Calculated properties

r2SCAN+U predicts that AcCdCr2O8 in I-4m2 has a volume of 15.0 Å³ per atom.
r2SCAN+U predicts that Sr2FeHfO6 in P4/mmm has a volume of 12.8 Å³ per atom.
r²SCAN predicts that Lu2MoO6 in C2/c has a volume of 12.2 Å³ per atom.
r²SCAN gives VCrNi6 in Pmm2 a volume of 10.9 Å³ per atom.
r²SCAN predicts that Hf2Pd2GaBi in I-42d has a volume of 20.8 Å³ per atom.
r²SCAN gives TaCuAu2 in P4mm a volume of 16.1 Å³ per atom.
r²SCAN predicts that Ca2Pt2Al3 in C2/m has a volume of 20.2 Å³ per atom.
r2SCAN+U gives CuRhO3 in Cmmm a volume of 10.4 Å³ per atom.
r²SCAN predicts that La2FeNi3As4 in P-4m2 has a volume of 17.3 Å³ per atom.
r²SCAN gives BaMgPtGe2 in I-4m2 a volume of 22.2 Å³ per atom.
r²SCAN predicts that Ni7InAs2 in I4/mmm has a volume of 12.9 Å³ per atom.
r2SCAN+rVV10 gives C32H20Br4N6NiS4 in P-1 a volume of 12.3 Å³ per atom.